formula & symmetry & case & theory & remark & energy of substitution [eV] \\
\hline
fluorite-type NiSi$_{2}$ & - & lead incorporated on the nickel sublattice (PbNi), sublattice concentration 1/16 & GGA-PBEsol & - & 6.20 \\
Ba$_{4}$SiCl$_{4}$ & C2/m, No. 12 & potassium incorporated on the barium sublattice (KBa) (next to 4 Cl and 2 Si), sublattice concentration 1/12 & r²SCAN & doubtful & 1.08 \\
PbTiO$_{3}$ & C2/c, No. 15 & tin incorporated on the lead sublattice (SnPb) (site 2 of 2), sublattice concentration 1/8 & DFT-LDA & doubtful: it includes the strain energy of another functional's geometry & -0.13 \\
Ta$_{2}$V$_{3}$Mo & R$\bar{3}$m, No. 166 & zirconium incorporated on the vanadium sublattice ($\mathrm{Zr_{V}}$), sublattice concentration 1/12 & GGA-PBEsol & - & 1.52 \\
BaSiO$_{3}$ & P2$_{1}$2$_{1}$2$_{1}$, No. 19 & sulfur incorporated on the oxygen sublattice (SO) (site 2 of 3), sublattice concentration 1/24 & HSE & - & 2.77 \\
tetragonal Fe$_{2}$B & I4/mcm, No. 140 & aluminum incorporated on the boron sublattice (AlB), sublattice concentration 1/8 & r²SCAN & - & 1.82 \\
Cd3Zn2S3Te2 & Cm & Al substituting for Cd (site 2 of 3), 1 in 9 & r²SCAN+D3(BJ)-ATM & doubtful & 0.69 \\
Y$_{2}$TeSe & R3m, No. 160 & bromine incorporated on the selenium sublattice (BrSe), sublattice concentration 1/7 & DFT-LDA & doubtful: it includes the strain energy of another functional's geometry & 1.63 \\